{"compound": "single copper adatom on W(110) whose surface layer is a quarter Sb", "method": "GGA-PBEsol", "remark": "not checked against measurements; the added element's arrangement is assumed", "activation energy for adatom hopping along the easiest direction [eV]": 0.766, "exchange-mechanism migration barrier of the adatom at the surface [eV]": 0.955}